With PBEsol on HSE06 geometries, we obtain for an aluminum-for-indium substitution (Al_In) in bixbyite diindium trioxide (Ia3̄, cubic) (S = 1/2 center of charge +1 and roughly C2 symmetry, on the In site coordinated by 6 O at 2.19 Å on average) a net spin on all the Al atoms of -0.01 electrons, a net spin on all the In atoms of 0.00 electrons and a net spin on all the O atoms of 1.01 electrons. With optB88-vdW//rev-vdW-DF2, we obtain for the fragmentation of adsorbed SiBr₂CH₃ into CH₃ and SiBr₂ adspecies on Si-terminated TiSi₂(111), Strukturbericht C54 (remark: not checked against measurements) a reaction energy (each species adsorbed separately) of 0.39 eV.